DFT results

r2SCAN run on CaPd5P2 (Immm, no. 71), (001) facet, top layer CaPd, then 2 Pd and, on the other side, top layer 2 Pd, then 2 P finished: average surface formation energy = 1.18 J/m², mean direction-averaged surface stress (tensile positive) = 0.8 N/m
r2SCAN+rVV10 run on Cu2HgSnTe2Se2 (C2, no. 5), (110) facet, top layer half a plane of Se, then Hg and, on the other side, top layer half a plane of Se, then Cu, Se and Sn finished: average surface formation energy = 0.57 J/m², mean direction-averaged surface stress (tensile positive) = 0.2 N/m
r2SCAN run on Ti3RuO8 (Immm), (011) surface, ending in 2 O over 2 Ti and, on the other side, ending in 2 O over TiRu finished: average surface formation energy = 1.15 J/m², mean direction-averaged surface stress (tensile positive) = 0.1 N/m
r2SCAN run on Zr6CoAl2 (P-62m, no. 189), (11-20) facet, top layer Zr, then 2 Zr and, on the other side, top layer 2 Zr, then CoAl2 finished: average surface formation energy = 1.72 J/m², mean direction-averaged surface stress (tensile positive) = 0.9 N/m
r2SCAN+rVV10 run on ordered Y3GeTe1.5S0.5 (C2/m, no. 12), (100) facet, top layer Y, then TeS and, on the other side, top layer Y, then GeTe finished: average surface formation energy = 0.83 J/m², mean direction-averaged surface stress (tensile positive) = 1.2 N/m
r2SCAN run on BaYCoMnO5 (Pm, no. 6), (010) facet, top layer CoMnO3, then BaYO2 and, on the other side, top layer BaYO2, then CoMnO3 finished: average surface formation energy = 1.24 J/m², mean direction-averaged surface stress (tensile positive) = 2.6 N/m
r2SCAN run on InVO2(SeO3)2 (Pm, no. 6), (110) facet, top layer O, then OSe, half a plane of O and InOSe and, on the other side, top layer half a plane of O, then O, O, OSe, VO, In and O finished: average surface formation energy = 0.57 J/m², mean direction-averaged surface stress (tensile positive) = -0.1 N/m
r2SCAN+rVV10 run on ordered Y3SiTe0.5Se1.5 (C2/m, no. 12), (001) facet, top layer Te, then Y and, on the other side, top layer Y, then Se finished: average surface formation energy = 1.16 J/m², mean direction-averaged surface stress (tensile positive) = 0.7 N/m
r2SCAN run on Ba3ZrRuO7 (I4mm), (103) surface, ending in half a plane of O over Ba and, on the other side, ending in half a plane of O over ZrO finished: average surface formation energy = 1.25 J/m², mean direction-averaged surface stress (tensile positive) = 0.3 N/m
r2SCAN run on Y6MnSi2S14 (P3, no. 143), (10-10) facet, top layer half a plane of Mn, then S finished: average surface formation energy = 0.75 J/m², mean direction-averaged surface stress (tensile positive) = 0.2 N/m
r2SCAN run on L21 Fe2TiAl, (100) facet, top layer 2 Fe, then TiAl and, on the other side, top layer TiAl, then 2 Fe finished: average surface formation energy = 2.10 J/m², mean direction-averaged surface stress (tensile positive) = 2.8 N/m
r2SCAN run on PuNi5 (P6/mmm), (10-11) surface, ending in Ni over Ni and Ni and, on the other side, ending in PuNi2 over Ni finished: average surface formation energy = 2.11 J/m², mean direction-averaged surface stress (tensile positive) = 1.7 N/m
r2SCAN run on Ca2ZnAl3 (Cm, no. 8), (20-1) facet, top layer Ca, then Al and Al and, on the other side, top layer Ca, then Al and Zn finished: average surface formation energy = 0.76 J/m², mean direction-averaged surface stress (tensile positive) = 0.3 N/m
r2SCAN run on La15GdO24 (C2, no. 5), (110) facet, top layer LaO2, then O and, on the other side, top layer La3O4, then LaO2 finished: average surface formation energy = 0.93 J/m², filled surface-state level above E_v = 0.23 eV, energy separation of unfilled surface states below the conduction-band bottom = 0.48 eV, mean direction-averaged surface stress (tensile positive) = 0.3 N/m
r2SCAN run on Ba3Sc2HfO9 (P-3m1), (0001) surface, ending in BaO3 over Hf and, on the other side, ending in Sc over BaO3 finished: average surface formation energy = 1.38 J/m², mean direction-averaged surface stress (tensile positive) = -0.8 N/m
r2SCAN+rVV10 run on ordered Ba0.5Sr0.5Te0.5Se0.5 (R3m, no. 160), (21-34) facet, top layer BaSrTeSe, then BaSrTeSe finished: average surface formation energy = 0.62 J/m², mean direction-averaged surface stress (tensile positive) = 0.4 N/m